crystal; method; remark; result
the reaction Al(CH3)3* → Al(CH3)2* + CH3* on Pt(111); rev-vdW-DF2; "this method missed its lab check; a bond is so stretched that an adsorbate may be little more than its pieces; a reactant or product has no intact minimum; further bonds break past the saddle"; activation barrier from the adsorbed reactant 0.05 eV
SiI3CH2CHCH2* dissociation to CH2CHCH2* and SiI3* on the mixed Ni/Si termination of NiSi(010) (b < a < c setting); r2SCAN+rVV10//rev-vdW-DF2; "the same calculation in rev-vdW-DF2 missed its lab check; only an estimate, as no saddle converged"; "activation barrier from the adsorbed reactant 0.77 eV; energy of the transition state relative to the gas-phase reactant -1.96 eV"